At the PBEsol level, the point defect Mg_Sb^0 in Mg2Pd3Sb (P-3m1) (36-site supercell) shows a density of states within about 0.4 eV of the Fermi level of 0.365 states/eV per atom.
At the r²SCAN level, the point defect Sc_Ta (site 2 of 2) in TaIr (Pmma) (1/12 substitution) shows a substitution energy of -0.2 eV.
At the G0W0+BSE level, Ge2TiSiO8 (Pmmm) shows a binding energy of the lowest direct exciton of 0.510 eV and a refractive index at 589 nm with excitons of 2.037.
At the PET-OMat-S (machine-learned potential) level, the (0 1 0) facet of FeCo3Pt (P21/m) (d_slab = 5.4 Å) shows a surface energy of 2.3 J/m².